compound  space group  method  difference between the largest and the smallest expansion along the cell's axes, from 300 K to 1200 K, in dynamics under a potential corrected by DFT [10⁻⁶/K]  size of the mean linear thermal expansion from 300 to 1200 K [10⁻⁶/K]
Li4Ni3CoP4O16  Pm, monoclinic  PET-OMat corrected by r²SCAN+U  7.0  17.7